Computed values

Formula; Space group; Case; Method; Result
ordered AlP0.625Sb0.375; Pm, no. 6; with the lattice vectors of Ga8P5Sb3; HSE; computed E_g^dir 1.046 eV
Cu3Ni3Ru3Nb2Ta; P-1, no. 2; -; HSE12s; "DOS within ~0.4 eV of E_F 0.254 states/eV per atom; energy relative to the composition-weighted average of NbRuNiCu and TaRuNiCu in their Pmmm forms 0.014 meV atom⁻¹"